* D022 Al3Nb(112) / 4 atomic planes of hcp Ru(0001) / D022 Al3Nb(112) junction, stack listed bottom to top, 3:13:3 surface unit cells, maximum strain 2.7%, twist between close-packed rows of successive crystals 19° then 19°, leads aligned: r2SCAN meta-GGA (remark: an idealized interface) net areal charge density σ_Bader of the lower Al₃Nb 8.3 e/nm², Bader charge per area on the Ru (positive = electron loss) -16.6 e/nm², net Bader charge per unit area of the upper Al₃Nb 8.3 e/nm²